Calculated properties

[EAM (force field)] monoclinic Fe₃PtNi₄ in C2/m (remark: without LO-TO splitting): highest optical phonon frequency at Γ = 303 cm⁻¹
[GGA-PBEsol] cubic TaIrCuIn in F4̄3m (remark: doubtful: the gap is so narrow that the bands may be inverted): mh* (harmonic average over directions) = 0.767 m_0
[GGA-PBEsol] rhombohedral Hg₅Se₄Te in R3m, (0001) in-plane biaxial strain of +3%: E(ε) − E(0) = 13.25 meV per atom, mean in-plane normal stress in the tension-positive convention = 2.321 GPa
[SevenNet-l3i5 (machine-learned potential)] tetragonal Co₄PtSi₅ in P4/m: wavenumber of the lowest-lying optical phonon at the Brillouin zone centre (negative if imaginary) = -41.83 cm⁻¹
[PET-MAD-S 1.6 (machine-learned potential)] Ru2As2TeSe in P-1, at 6 GPa: atomic volume = 18.2 Å³/atom
[MACE-MPA-0 (machine-learned potential)] orthorhombic Ni₂CoAgIn₂ in Amm2: wavenumber of the lowest-lying optical phonon at the Brillouin zone centre (negative if imaginary) = 19.57 cm⁻¹
[r²SCAN] monoclinic V₂Mn₂C₃ in C2/m: atomic volume = 10.0 Å³/atom
[rVV10] triclinic C₁₆H₁₁ClO in P1, +2.25% axial strain in the [010] direction: calculated minimum direct band gap = 2.155 eV
[GGA-PBEsol] tetragonal SiGe in P4₃22: atomic volume = 21.4 Å³/atom
[r²SCAN] orthorhombic MgHgZnS₃ in Imm2: CBM effective mass = 0.19 m_0
[r2SCAN+rVV10] triclinic TaVZr₂Se₈ in P1̄: magnetic moment per atom = 0.17 μ_B/atom
[GGA-PBEsol] triclinic Sr₃Au₂Sn₃Pb in P1, P1 configuration, 50% heteroatomic pairs: atomic volume = 28.3 Å³/atom
[PET-MAD-S 1.6 (machine-learned potential)] tetragonal Rb₃SiH₇ in P4/mbm: atomic volume = 15.8 Å³/atom
[r²SCAN] monoclinic Cd₄HgTe₂Se₃ in Cm, (100) in-plane biaxial strain of -1.5%: atomic volume = 31.0 Å³/atom
[GGA-PBEsol] cubic Mn₂CoIn in F4̄3m, (001) in-plane biaxial strain of +2.4% (remark: doubtful): mass density = 8.721 g/cm³, ⟨dNN⟩ = 2.600 Å, d_min(Co–first shell) = 2.600 Å, maximum first-shell Co–neighbour separation r_max = 2.600 Å, out-of-plane strain ε⊥ for the (001) orientation = -2.895 %
[rev-vdW-DF2] Hf5S2Se6Te2 in P3m1, +1.2% biaxial strain in the (0001) plane: DOS near EF (about ±0.4 eV) = 0.224 states/eV per atom, E(ε) − E(0) = 2.507 meV per atom, mean in-plane normal stress in the tension-positive convention = 1.437 GPa